Mo(NH2)(CO)5* dissociation to Mo(CO)5* + NH2* on β-Mo2N(001) (Mo/N termination) was studied in optB88-vdW//rev-vdW-DF2 (remark: the same calculation in rev-vdW-DF2 missed its lab check), where its activation energy from the adsorbed reactant equals 1.03 eV.

Within r2SCAN+rVV10, SiH4 adsorbed on AlN(10-10), with one NH2 on each top Al and one H on each top N (coverage 1.08 per nm², intact) is found to have a min. nonbonded d(Si···H), Si in adsorbate, H in surface of 2.79 Å and a largest Δd(Si-H) on adsorption of 0.007 Å.

Within PBEsol ΔSCF on r2SCAN+rVV10 geometries, a surface O atom (bonded to H and Si, and to Al of the adsorbate; 0.1 Å above the adsorbate-free surface's top heavy atom) beside intact adsorbed AlMe2F on α-cristobalite SiO2(101) with 4.9 single silanols per nm² (coverage 0.61 per nm²) (remark: its lab check passed, but had no case like this) is found to have an O 1s BE (vs. E_vac of the adsorbate-free surface, one-point calibration to experiment) of 539.89 eV and a ΔEB(O 1s) relative to the substrate line of 1.95 eV.

the reaction Ru(tmm)(CO)3* → Ru(CH2C(CH)CH2)(CO)3* + H* on Ru(0001) precovered with 1.9 tmm per nm² (1.59 nm² cell, tmm: trimethylenemethane) was studied in harmonic transition-state theory on r2SCAN+rVV10//rev-vdW-DF2 (remark: the same calculation in rev-vdW-DF2 missed its lab check on clean surfaces' barriers; may be too fast, as any rise to the separated fragments isn't counted), where its log₁₀ of the forward rate constant kf (s⁻¹) at 200 °C equals 9.1, its log₁₀ of the forward rate constant kf (s⁻¹) at 300 °C equals 9.8, its log₁₀ of the forward rate constant kf (s⁻¹) at 400 °C equals 10.3 and its base-10 logarithm of the reaction probability per incident gas molecule at 300 °C, if not blocked by the layer equals 0.0.

A Cl atom (bonded to Si of the surface) of reacted SiH2Cl2 (split into ClH2Si (on Si) and Cl (on Si)) on clean (100) surface of silicon with p(2×2) ordering of buckled dimers (coverage 0.85 per nm²) was studied in r2SCAN+rVV10 (remark: other products may be lower), where its Cl–Si bond length to the surface equals 2.08 Å and its height z (z = 0 at the top heavy atom of the adsorbate-free surface) equals 1.7 Å.

Within r2SCAN+rVV10, zb-AlN:Mg,Ta with Mg on 8.33% and Ta on 4.17% of cation sites (stress-free, one quasi-random Al42Mg4Ta2N48 cell) is found to have an ECN(N) of 3.9 and an average length of bonds to N of 1.903 Å.

the gas-phase reaction MoO(OiPr)4 → MoO(OH)(OiPr)3 + propene was studied in ωB97M(2)//PBE0-D3(BJ) (remark: not checked against measurements), where its heat of reaction at 298 K (ΔH, negative if exothermic) equals 77.6 kJ mol⁻¹.

Ce-doped antipolar orthorhombic Pbca ZrO2 with 18.8% of the cation sites occupied by Ce (stress-free, one quasi-random Zr26Ce6O64 cell) was studied in DFT-PBEsol (remark: not checked against measurements), where its energy relative to the polar orthorhombic Pca2_1 phase equals 1.6 meV per formula unit.